When N replacing O (N(O)) (4-fold site) in orthorhombic HfO2 (space group Pbca) (1-in-32 replacement) is calculated with DFT (PBEsol), the substitution energy E_sub is 5.48 eV.
When the (100) surface of orthorhombic Pt2GeSi (space group Pmma) (thickness t = 5.0 Å) is calculated with DFT (PBE), the density of states within about 0.2 eV of the Fermi energy is 0.173 states/eV per atom.
When cubic Si4Ge3C (space group P-43m) is calculated with DFT (PBE) (remark: doubtful: it includes the strain energy of another functional's geometry), the heat of formation is 0.22 eV atom⁻¹.
When the (010) surface of AgInS2 (space group Pna21) (12.3 Å film) is calculated with DFT-LDA (remark: doubtful: it includes the strain energy of another functional's geometry), the surface energy γ is 0.47 J m⁻².
When Te replacing Cl (Te(Cl)) in hexagonal CaHCl (space group P63/mmc) (1-in-8 replacement) is calculated with DFT (PBEsol), the net spin magnetisation per cell is 0.926 μ_B and the maximum site-projected spin moment is 0.339 μ_B.
We ran HSE06@PBE on the (110) surface of cubic SiSn (space group F-43m) (H-passivated thin film, t = 8.6 Å) and found that its calculated smallest direct gap is 1.833 eV.
When the (11-20) surface of rhombohedral Al2CTe (space group R3m) (thickness t = 7.3 Å) is calculated with HSE06 hybrid DFT, the electron affinity (EA) is 3.62 eV.
We ran LDA (VWN) on N replacing O (N(O)) (site 2 of 4) in rhombohedral ZnMg6O7 (space group R-3m) (14.3% N doping) (remark: doubtful) and found that its net spin magnetisation per cell is 0.431 μ_B and its maximum site-projected spin moment is 0.355 μ_B.
We ran r2SCAN meta-GGA on MgCdSn2O6 (space group R3) and found that its lattice parameter a is 5.387 Å and its c-axis lattice parameter is 14.42 Å.
When monoclinic Zn3CdO4 (space group Pm) is calculated with DFT (PBEsol), the mean nearest-neighbour (NN) distance of zinc for a coordination number of 4 is 1.987 Å.
We ran r2SCAN+rVV10 on tetragonal TaTiO4 (space group I41md) and found that its magnetic moment is 0.17 Bohr magnetons per atom.
When a thin film exposing the (100) face of FeCeSi (around 8 Å in thickness, indices relative to the ordered structure's axes, outermost Si exchanged for Sn) is calculated with DFT (PBE) (remark: doubtful: the average over energy may be far from the value at the Fermi level itself, and can even change the other way), the density of states within about 0.2 eV of the Fermi energy is 1.205 states/eV per atom.
We ran DFT (PBEsol) on monoclinic Ti2HfZrN4 (space group C2/m) and found that its heat of formation is -1.93 eV atom⁻¹.
When the (010) surface of orthorhombic Sn2V (space group Fddd) (thickness t = 7.1 Å) is calculated with DFT (PBEsol), the density of states within about 0.2 eV of the Fermi energy is 0.934 states/eV per atom.
We ran DFT (PBEsol) on the (110) surface of orthorhombic Ni2CoFe (space group Pmmm) (thickness t = 4.0 Å) and found that its average nearest-neighbor distance is 2.373 Å, its z_max − z_min of the slab's atomic positions is 1.957 Å and its separation of the closest pair of atoms is 2.353 Å.
We ran DFT (PBEsol) on the (111) surface of vacancy-ordered double perovskite Cs2TeCl6 (thickness t = 12.1 Å) and found that its average nearest-neighbor distance is 2.780 Å, its z_max − z_min of the slab's atomic positions is 8.947 Å and its separation of the closest pair of atoms is 2.535 Å.